Hf$_3$Se(112) [Cmcm, no. 63] by DFT-r2SCAN => surface energy 1.62 J/m2
Mn$_6$AlGe(112) [P4/mmm, no. 123] by DFT-r2SCAN => surface energy 1.55 J/m2